Calculated properties

- SrRuTaO6 [P312]: r²SCAN (remark: without LO-TO splitting) ω<sub>max</sub>(Γ) 734 cm⁻¹
- vanthoffite Na<sub>6</sub>Mg(SO<sub>4</sub>)<sub>4</sub>: r²SCAN (remark: without LO-TO splitting) ω<sub>max</sub>(Γ) 1224 cm⁻¹
- LuCuS<sub>2</sub> [Pnma]: r²SCAN (remark: without LO-TO splitting) ω<sub>max</sub>(Γ) 370 cm⁻¹
- BaAg<sub>2</sub>S<sub>2</sub> [I4<sub>1</sub>/amd]: r2SCAN+rVV10 (remark: without LO-TO splitting) ω<sub>max</sub>(Γ) 337 cm⁻¹
- K<sub>3</sub>ZrIr<sub>2</sub>O<sub>9</sub> [P6<sub>3</sub>/mmc]: r²SCAN (remark: without LO-TO splitting) ω<sub>max</sub>(Γ) 861 cm⁻¹
- Sr<sub>2</sub>Sb<sub>2</sub>O<sub>2</sub>Te<sub>3</sub> [C2/m]: r2SCAN+rVV10 (remark: without LO-TO splitting) ω<sub>max</sub>(Γ) 581 cm⁻¹
- Ba3ZnB5O10(PO4) [Pmn21]: r²SCAN (remark: without LO-TO splitting) ω<sub>max</sub>(Γ) 1439 cm⁻¹
- K<sub>3</sub>Mg(CO<sub>3</sub>)(PO<sub>4</sub>) [Pmmn]: r²SCAN (remark: has imaginary modes; without LO-TO splitting) ω<sub>max</sub>(Γ) 1522 cm⁻¹